Calculated properties

At the HSE06 hybrid DFT level, a fluorine dopant on a sulfur site in perovskite SrHfS3 (Wyckoff position 4c at (0.48, 0.25, 0.59)) shows a transition level above valence band (+1/0) of 2.32 eV and a transition level below conduction band (+1/0) of 0.00 eV.
According to r2SCAN meta-GGA, Si on Hf's site next to interstitial N in monoclinic HfO2 (space group P21/c) has a transition level above valence band (+5/+3) of -0.32 eV, a transition level above valence band (+3/+2) of 0.72 eV, a transition level above valence band (+2/+1) of 1.50 eV and a transition level above valence band (+1/-1) of 1.82 eV.
According to HSE06 hybrid DFT, Te on Ba's site in BaW2TeO9 (space group P21) has a transition level above valence band (+4/+2) of 0.77 eV, a transition level below conduction band (+4/+2) of 3.84 eV, a transition level above valence band (+2/+1) of 2.75 eV, a transition level below conduction band (+2/+1) of 1.86 eV, a transition level above valence band (+1/0) of 3.14 eV and a transition level below conduction band (+1/0) of 1.47 eV.
At the r²SCAN with HSE06 band edges level, a vacancy on the copper sublattice in delafossite CuInO2 shows a transition level above valence band (0/-1) of 0.11 eV and a transition level below conduction band (0/-1) of 1.58 eV.
At the HSE06 hybrid DFT level, an interstitial hydrogen atom in ordered Cd0.5Zn0.5SiP2 (space group I-4) shows a transition level above valence band (+1/-1) of 1.52 eV and a transition level below conduction band (+1/-1) of 0.61 eV.
At the r²SCAN+rVV10 with HSE06 band edges level, a vacancy on the oxygen sublattice in TeOF2 (space group P2_1) (position 2a, x/a = 0.2, y/b = 0.54, z/c = 0.94) (remark: further charges may be stable) shows a transition level above valence band (+2/0) of 2.96 eV and a transition level below conduction band (+2/0) of 2.74 eV.
At the DD-RSH-CAM level, Cl vacancy in RbZn(HSeO3)2Cl (space group P2/c) shows a transition level above valence band (+1/0) of 5.87 eV, a transition level below conduction band (+1/0) of 2.18 eV, a transition level above valence band (0/-1) of 6.00 eV and a transition level below conduction band (0/-1) of 2.04 eV.
According to r²SCAN with HSE06 band edges, a nitrogen dopant on an oxygen site in K2NiF4-type Ca2SiO4 (Wyckoff position 4c at (0, 0.5, 0)) has a transition level above valence band (+1/0) of 1.17 eV, a transition level below conduction band (+1/0) of 4.95 eV, a transition level above valence band (0/-1) of 2.29 eV and a transition level below conduction band (0/-1) of 3.84 eV.
At the r²SCAN with HSE06 band edges level, a selenium dopant on an arsenic site in FeSi4As4 (space group P1) (position 1a, x/a = 0.16, y/b = 0.02, z/c = 0.31) shows a transition level above valence band (+1/0) of 1.71 eV and a transition level below conduction band (+1/0) of 0.03 eV.
At the DD-RSH-CAM level, S on O's site in BaZnTe2O7 (space group Ama2) (site 8c at 0.01 0.14 0.69) shows a transition level above valence band (+2/0) of 2.25 eV and a transition level below conduction band (+2/0) of 2.94 eV.
At the HSE06 hybrid DFT level, Mg on Cu's site in AgCu2PSe4 (space group I-42m) (remark: further charges may be stable) shows a transition level above valence band (+1/0) of 1.24 eV and a transition level below conduction band (+1/0) of 0.01 eV.
At the r²SCAN with HSE06 band edges level, a lead antisite on the tellurium site in tetragonal PbTeO3 (remark: further charges may be stable) shows a transition level above valence band (+2/0) of 0.64 eV, a transition level below conduction band (+2/0) of 3.19 eV, a transition level above valence band (0/-2) of 1.46 eV and a transition level below conduction band (0/-2) of 2.37 eV.
According to r²SCAN with HSE06 band edges, a vacancy on the oxygen sublattice in Ruddlesden–Popper Nd2Ti2O5S2 (at (x, y, z) = (0, 0.5, 0.1), Wyckoff 8g) (remark: further charges may be stable; 4f levels left out) has a transition level above valence band (+2/0) of 1.67 eV and a transition level below conduction band (+2/0) of 0.36 eV.
At the HSE06 hybrid DFT level, interstitial H in Zn4SeS3 (space group P-43m) shows a transition level above valence band (+1/-1) of 1.98 eV and a transition level below conduction band (+1/-1) of 1.08 eV.
At the r²SCAN+rVV10 with HSE06 band edges level, a vacancy on the zinc sublattice in ordered ZnTe0.75Se0.25 (space group P-43m) shows a transition level above valence band (-1/-2) of 0.66 eV and a transition level below conduction band (-1/-2) of 1.43 eV.
At the r²SCAN with HSE06 band edges level, Mg on Hf's site in Mg2HfO4 (space group C2/m) (remark: further charges may be stable) shows a transition level above valence band (-1/-2) of 2.06 eV and a transition level below conduction band (-1/-2) of 3.42 eV.